First-principles data

Crystal, Symmetry, Method, Result
LaSc(BO3)2, R-3, r2SCAN meta-GGA, electron eff. mass (ab plane) 6.7 m0; effective electron mass in the c direction 15 m0
triclinic Y6RuI10, "P-1, #2", r2SCAN+rVV10, electron effective mass at 9° from [10−1] 4.9 m0; electron effective mass at 22° from [101] 6.6 m0; electron effective mass at 4° from the normal to the ac plane 18 m0
monoclinic Tl2LaPrS4, "P2/m, #10", r2SCAN+rVV10, m_e*[010] 0.85 m0; electron effective mass at 3° from the a axis 0.94 m0; effective electron mass at 3° to the ab-plane normal 3.5 m0
orthorhombic AgHI2, "Pccm, #49", r2SCAN+rVV10, m_e*[010] 0.28 m0; effective electron mass in the c direction 0.31 m0; conduction-band effective mass along a 0.31 m0
BaMgBe2F8, C2/m, r2SCAN meta-GGA, electron m* at 6° relative to the c axis 0.77 m0; effective electron mass m*_e (⊥ to that direction) 0.57 m0
monoclinic C12H10N2PtS2, "C2/c, #15", r2SCAN+rVV10, electron mass in a direction 5° away from the perpendicular to the b–c plane 3.2 m0; m_e*[010] 5.9 m0; electron m* at 5° relative to the c axis 31 m0
calcite (CaCO3), -, r2SCAN meta-GGA, electron eff. mass (ab plane) 2.2 m0; effective electron mass in the c direction 1.9 m0
monoclinic CaSiO3, "P2_1/c, #14", r2SCAN meta-GGA, electron mass in a direction 27° away from the perpendicular to the b–c plane 0.46 m0; m_e*[010] 0.47 m0; electron effective mass at 5° from [10−1] 0.49 m0
KBaVF6, P3m1, r2SCAN+U, effective electron mass in the c direction 20 m0
Rb2HgTiS4, Fddd, r2SCAN+rVV10, effective electron mass in the c direction 5.0 m0; conduction-band effective mass along a 5.3 m0; m_e*[010] 6.3 m0
tetragonal SrZnO2, "I-42d, #122", r2SCAN meta-GGA, electron eff. mass (ab plane) 0.38 m0; effective electron mass in the c direction 0.33 m0
rhombohedral Na3Ag3NiF8, "R-3m, #166", r2SCAN+U, electron eff. mass (ab plane) 0.65 m0; effective electron mass in the c direction 0.58 m0
monoclinic Li3Sc2USe6, "C2/m, #12", r2SCAN meta-GGA, m_e*[010] 0.45 m0; electron effective mass at 8° from the a axis 0.51 m0; effective electron mass at 8° to the ab-plane normal 0.77 m0
Ba2HgZnO2Se2, P3m1, r2SCAN meta-GGA, electron eff. mass (ab plane) 0.17 m0; effective electron mass in the c direction 0.63 m0
monoclinic Cs3Ca(AsO4)2, "C2/m, #12", r2SCAN meta-GGA, electron effective mass at 5° from [101] 1.5 m0; m_e*[010] 16 m0; electron effective mass at 11° from [10−1] 18 m0
B2CS, I-42d, r2SCAN meta-GGA, electron eff. mass (ab plane) 0.26 m0; effective electron mass in the c direction 5.7 m0